Within HSE06 with spin–orbit coupling, n-type carriers in BeMgSi2As4 in I-4, #82 is found to have a max. power factor/τ (Seebeck magnitude ≥ 100 μV/K, T = 300 K) of 8.1 ×10¹⁰ W/(m K² s) and a max. power factor/τ (Seebeck magnitude ≥ 100 μV/K, T = 600 K) of 36 ×10¹⁰ W/(m K² s).